Calculated properties

When a (110) slab of CoAuSb₄ (space group P2/m) (12.7 Å thick layer) is calculated with DFT-PBEsol, the density of states within about 0.2 eV of the Fermi energy is 0.376 states/eV per atom.

We ran DFT-PBE on Hf substituting for W in WGe2 (space group Immm) (under +0.8% of biaxial strain in the (100) plane, 1 in 9) and found that its substitutional energy is -1.2 eV.

We ran HSE06@PBE on a (001) slab of BaMoS₄ (space group I4₁/a) (4.1 Å thick layer) and found that its electron affinity (EA) is 3.7 eV.

We ran DFT-PBE on ScNbSi₂ (space group Pmc2₁) and found that its a-axis length is 3.729 Å, its b lattice parameter is 5.186 Å, its cell length c is 6.788 Å, its calculated density is 4.909 g cm⁻³, its mean NN distance is 2.545 Å and its minimum atomic pair distance r_min is 2.424 Å.

We ran DFT (r2SCAN) on a neutral V vacancy in HfVN2 (space group P-6m2) (32-atom cell) and found that its spin polarisation in the vicinity of the Fermi level is 27.72 %.

We ran DFT-PBEsol on Al substituting for Si in Mg2SiO4 (space group Fd-3m) (1 in 4) and found that its substitutional energy is 2.4 eV.

When Cd₆Zn₄S₆TeSe₃ (space group P1) is calculated with DFT-PBE (remark: doubtful: it includes the strain energy of another functional's geometry), the ΔE_f is -0.6 eV atom⁻¹.

When NbMo₃S₇Se (space group P3m1) is calculated with PBE+D3(BJ), the a-axis length is 3.202 Å and the cell length c is 24.09 Å.